Calculated properties

Formula, Symmetry, Case, Theory, Result
Al₉Co₂Sr, "P6/mmm, hexagonal", "Zn_Co, 1 of 4 replaced", DFT (r2SCAN), density of states within about 0.4 eV of the Fermi level 0.275 states/eV per atom
PtNi3Al4, I4/mmm, "neutral Ni-on-Pt antisite, 32-atom cell", hybrid DFT (HSE06), density of states within about 0.4 eV of the Fermi level 0.298 states/eV per atom
LaNi6Ge4, P-6m2, "neutral N interstitial, 33-atom cell", DFT (LDA), density of states within about 0.4 eV of the Fermi level 0.568 states/eV per atom
AlMn, "P4/mmm, tetragonal", "Hf_Mn, 1 of 16 replaced", DFT (r2SCAN), density of states within about 0.4 eV of the Fermi level 0.514 states/eV per atom; spin polarisation near the Fermi level -40.04 %; net spin moment of the cell 39.25 μB; largest spin moment on one atom 2.970 μB
Pt₃VSe₅Te₃, "P3m1, trigonal", "Bi_Pt (site 3 of 3), 1 of 9 replaced", DFT (LDA), density of states within about 0.4 eV of the Fermi level 0.446 states/eV per atom; spin polarisation near the Fermi level 42.30 %; net spin moment of the cell 4.29 μB; largest spin moment on one atom 1.517 μB
Zr3ScCo8Al4, Pm-3m, -, hybrid DFT (HSE06), density of states within about 0.4 eV of the Fermi level 0.466 states/eV per atom; spin polarisation near the Fermi level -26.22 %; largest spin moment on one atom 1.649 μB
Al₈Fe₄La, "I4/mmm, tetragonal", -, DFT (r2SCAN), density of states within about 0.4 eV of the Fermi level 0.511 states/eV per atom; spin polarisation near the Fermi level -40.81 %; largest spin moment on one atom 2.148 μB
Al₃Pd₅, "Pbam, orthorhombic", "Cd_Pd (next to 6 Al and 7 Pd), dopant: Cd, 5%", optB86b-vdW, density of states within about 0.4 eV of the Fermi level 0.349 states/eV per atom
Ni₃CoSi₈, "Fmmm, orthorhombic", "Co_Si⁰, simulation box of 24 atoms", DFT (PBEsol), density of states within about 0.4 eV of the Fermi level 0.353 states/eV per atom; spin polarisation near the Fermi level -16.39 %; net spin moment of the cell 1.392 μB; largest spin moment on one atom 0.991 μB
Zr2S, P63/mmc, "neutral Zr vacancy, 24-atom cell", GFN1-xTB (tight binding), density of states within about 0.4 eV of the Fermi level 4.010 states/eV per atom
AuNb₃, "Pm3̄n, cubic", "In_Au, 1 of 8 replaced", DFT (PBEsol), density of states within about 0.4 eV of the Fermi level 1.147 states/eV per atom
InNb, "I4/mmm, tetragonal", -, MS0, density of states within about 0.4 eV of the Fermi level 0.604 states/eV per atom
Au3Cu7Ga4, P-1, -, r2SCAN+SOC, density of states within about 0.4 eV of the Fermi level 0.286 states/eV per atom
PtCo₃W₂Ti₂Si₈, "C2/m, monoclinic", -, DFT (PBEsol), density of states within about 0.4 eV of the Fermi level 0.576 states/eV per atom
Pt₅RhAg₃, "Fmm2, orthorhombic", -, DFT (r2SCAN), density of states within about 0.4 eV of the Fermi level 1.134 states/eV per atom; shear modulus (Hill average) 60.36 GPa; Young's modulus (Hill average) 164.3 GPa; energy of mixing from Rh4Pt5 and Ag4Pt5 in the I4/mmm structure 55.41 meV/atom; Poisson's ratio (Hill average) 0.361; longitudinal speed of sound in a polycrystal 4.097 km/s
RhRu₃, "P6̄m2, hexagonal", "Co_Rh (site 2 of 2), dopant: Co, 16.7%", rev-vdW-DF2, density of states within about 0.4 eV of the Fermi level 0.993 states/eV per atom; spin polarisation near the Fermi level 0.41 %; largest spin moment on one atom 1.090 μB
ZnPt₉Ti₂, "P4/mmm, tetragonal", "V_Pt⁰ (site 2 of 4), simulation box of 24 atoms", AM05, density of states within about 0.4 eV of the Fermi level 0.526 states/eV per atom
Ni₉PdCo₃Fe₃, "Pm, monoclinic", "V_Co⁰ (next to 1 Co, 2 Fe, 7 Ni and 2 Pd), simulation box of 32 atoms", hybrid DFT (HSE06), density of states within about 0.4 eV of the Fermi level 0.277 states/eV per atom; spin polarisation near the Fermi level -28.35 %; net spin moment of the cell 43.61 μB; largest spin moment on one atom 3.412 μB
Fe₃Sc, "R3̄m, rhombohedral", "Al_Fe (site 2 of 3), dopant: Al, 11.1%", rev-vdW-DF2, density of states within about 0.4 eV of the Fermi level 1.038 states/eV per atom; spin polarisation near the Fermi level -6.07 %; net spin moment of the cell 10.23 μB; largest spin moment on one atom 1.574 μB
HgRhPd₃La, "R3m, rhombohedral", -, PBEsol+SOC, density of states within about 0.4 eV of the Fermi level 0.804 states/eV per atom
VS, P-6m2, "neutral H interstitial, 36-atom cell", r2SCAN-L, density of states within about 0.4 eV of the Fermi level 0.717 states/eV per atom
Y₂CuGeBi, "P6₃/mmc, hexagonal", "V_Y⁰, simulation box of 30 atoms", r2SCAN+SOC, density of states within about 0.4 eV of the Fermi level 0.348 states/eV per atom
ordered Mg₁.₅Zn₀.₅ScAu, "P4̄m2, tetragonal", "Ga_Zn, 1 of 4 replaced", DFT (PBEsol), density of states within about 0.4 eV of the Fermi level 0.468 states/eV per atom
Ni₂Nb, "Fd3̄m, cubic", "Al_Ni, 1 of 16 replaced", r2SCAN+rVV10, density of states within about 0.4 eV of the Fermi level 1.290 states/eV per atom